First-principles data

DD-r2SCAN predicts that S replacing O (S_O) in monoclinic hafnia (space group P21/c) (O site, CN = 3 (Hf), d_avg = 2.08 Å, M = 0 μB (q = 0), 1 μB (q = -1)) (remark: from an extrapolated curve; such barriers missed their lab check, and real ones can be far lower) has a classical electron capture barrier at charge 0 from the configuration coordinate diagram of 0.03 eV and a Marcus barrier for electron capture in charge state 0 of 0.05 eV.